Computed values

HSE06-D3(BJ)//r2SCAN+rVV10 gives a neutral Ga atom on Si's site in 4H-SiC(11-20) surface covered with H atoms (computational cell spanning 1.07 nm^2) (remark: r2SCAN+rVV10 missed its lab check; its electronic state is in doubt) a segregation energy, L5 → L1, negative if favored of -0.05 eV, a segregation energy from the fifth atomic layer to the second atomic layer (negative if favourable) of 0.05 eV, a segregation energy from the fifth atomic layer to the third atomic layer, negative if favourable of -0.02 eV, a segregation energy from the fifth atomic layer to the fourth atomic layer (negative if favourable) of 0.00 eV and a segregation energy from the fifth atomic layer to the top atomic layer, with that site's H gone to the gas as ½ H2 (negative if favourable) of -1.32 eV.